Computed values

YSc2Te4 in C2/m, (001) surface, 19.2 Å film
functional: DFT-r2SCAN
work function: 4.7 eV

orthorhombic HfFeP in Pnma, No. 62, phosphorus-site sulfur (SP), 1 of 8 replaced
functional: DFT-r2SCAN
lattice constant a: 6.215 Å
lattice constant b: 3.702 Å
lattice constant c: 6.972 Å
mean distance from the doped site to its 9 nearest neighbours: 2.498 Å
change in volume per atom: -0.397 %

orthorhombic IrRuCo₂Ni₄Al₈ in Fmm2, No. 42
functional: MS-B86bl
remark: doubtful: it includes the strain energy of another functional's geometry
energy of formation: -0.7 eV per atom

stannite Cu2HgGeS4 in I-42m
functional: MN12-SX
calculated widest gap near the Fermi level: 0.972 eV
calculated gap between filled and empty levels: 0.972 eV
experimental value: Cu2HgGeS4 (high-temperature orthorhombic, Pmn21): band gap 1.6 eV

monoclinic In₆PAs₅ in Cm, No. 8
functional: GFN1-xTB (tight binding)
volume: 28 Å³ per atom

tetragonal MgMnGe in P4/nmm, No. 129
functional: r2SCAN+rVV10
net moment: 0.9 μB per atom

hexagonal niobium diselenide in P6₃/mmc, No. 194, niobium-site iridium (IrNb) (site 2 of 2), 1 of 12 replaced
functional: vdW-DF-cx
density of states within about 0.4 eV of the Fermi level: 0.611 states/eV per atom

monoclinic MgCdHgS₃ in Cm, No. 8, neutral mercury vacancy (VHg) (site 2 of 2), supercell of 24 atoms
functional: PBEsol+SOC
remark: doubtful: the moment doesn't fit the electron count, so bands are partly filled on this k-mesh
net spin moment of the cell: 1.48 μB
largest spin moment on one atom: 0.265 μB
largest orbital moment on one atom, in size: 0.010 μB

monoclinic Ba₆S₅Te in C2/m, No. 12, tellurium-site antimony (SbTe), 1 of 4 replaced
functional: DFT-HSE06
calculated widest gap near the Fermi level: 1.074 eV
calculated gap between filled and empty levels: 1.030 eV
net spin moment of the cell: 1 μB
largest spin moment on one atom: 0.599 μB

hexagonal Hf₂Co₃Al in P6₃/mmc, No. 194
functional: DFT-PBEsol
energy of formation: -0.5 eV per atom

monoclinic Co₃Ag₂Cu₃ in Cm, No. 8, neutral cobalt vacancy (VCo) (next to 2 Ag, 4 Co and 6 Cu), supercell of 24 atoms
functional: DFT-HSE06
density of states within about 0.4 eV of the Fermi level: 0.266 states/eV per atom

tetragonal Mn₂IrRhCo₂Al₂ in P4̄m2, No. 115, neutral manganese-on-rhodium antisite defect (MnRh), supercell of 32 atoms
functional: PBEsol+DMFT
largest lasting moment of a d shell in the paramagnet: 3.503 μB
largest instantaneous moment of a d shell: 3.679 μB

antifluorite sodium selenide in Fm3̄m, No. 225, neutral hydrogen in an interstitial position (Hᵢ), supercell of 24 atoms
functional: DFT-HSE06
calculated widest gap near the Fermi level: 1.452 eV
calculated gap between filled and empty levels: 1.452 eV
net spin moment of the cell: 1 μB
largest spin moment on one atom: 0.221 μB

orthorhombic ZrNb₂MoS₈ in Imm2, No. 44, neutral hydrogen in an interstitial position (Hᵢ), supercell of 24 atoms
functional: HSE06+D3(BJ)
largest spin moment on one atom: 0.564 μB

cubic MgNi₂Al in Fm3̄m, No. 225, (110) facet, 10.3 Å thin film
functional: DFT-r2SCAN
surface energy: 1.5 J/m²

orthorhombic tantala in Cmmm, No. 65, tantalum-site molybdenum (MoTa), Mo doping level: 8.33%
functional: DFT-HSE06
calculated gap between filled and empty levels: 1.990 eV
net spin moment of the cell: 1 μB
largest spin moment on one atom: 0.873 μB